DFT results

Within SevenNet-0 (machine-learned potential), GaInO6Sc2 in P1 (P1 configuration, 50% heteroatomic pairs) is found to have a formation energy per atom of -2.58 eV per atom.